DFT results

At the r2SCAN+rVV10 level, AlMe2(OiPr) adsorbed on Ir(111), with a quarter layer of O in fcc hollows (2×2) (associative (non-dissociative) adsorption at 0.98 nm⁻²) (remark: at best metastable, as a reacted form is lower in r2SCAN+rVV10) shows a shortest interfacial O-Ir bond, adsorbate O to substrate Ir of 2.13 angstrom, a shortest interfacial Al-O bond, adsorbate Al to substrate O of 1.86 angstrom, a largest change in d(Al–O) from the free to the adsorbed molecule of 0.174 angstrom, a largest change in d(C–O) from the free to the adsorbed molecule of 0.050 angstrom and a largest change in d(Al–C) from the free to the adsorbed molecule of 0.022 angstrom.